{"compound": "Ti4Ni2In5", "space_group": "P2/m", "method": "DFT (r2SCAN)", "NN Ni–Ni separation [Å]": 2.44, "nearest-neighbour bond length d(Ti–Ni) [Å]": 2.50, "nearest-neighbour bond length d(Ni–In) [Å]": 2.72, "NN In–In separation [Å]": 2.93}
{"compound": "Mg2RuIn", "space_group": "Immm", "method": "DFT (r2SCAN)", "orbital-resolved DOS at EF for Ru 4d (eV⁻¹ per Ru atom)": 0.52, "orbital-resolved DOS at EF for In 5s (eV⁻¹ per In atom)": 0.015, "orbital-resolved DOS at EF for In 5p (eV⁻¹ per In atom)": 0.22}